According to HSE06, a Si atom (bonded to 4 O at 1.53 to 1.69 Å; 1.5 Å from the defect's centre; 4.0 Å into the amorphous SiO2 from the interface) at an O dangling bond (backed by one Si) (charge -1; 5.5 Å into the amorphous SiO2 from the interface) in a stack of SiO2 on Si(001) (model 3) (remark: one small model of the interface) has a q_Si (IAO, ground state) of 1.72 e.